Compound  System  Functional  Remark  Harmonic O–H stretch wavenumber [1/cm]  d(O–H) [Å]  net Bader charge of H [e]
interstitial H in amorphous InGaZnO4  charge -1, as a hydroxyl whose O is bonded to Zn at 2.02 Å, Zn at 2.14 Å, In at 2.37 Å, with the next O 2.26 Å from H  DFT (r2SCAN)  a learned potential made the glass; this method's wavenumbers just missed their lab check  3731  0.966  0.56
H interstitial in an amorphous Ga-Zn mixed oxide (Ga:Zn = 1:2 by moles of metal)  in charge state +1, bonded as H–O(Ga)(Zn)2 with O–Ga 1.87 Å and O–Zn 2.08, 2.20 Å, next O 2.22 Å from H  DFT (r2SCAN)  a learned potential made the glass; this method's wavenumbers just missed their lab check  3604  0.974  0.62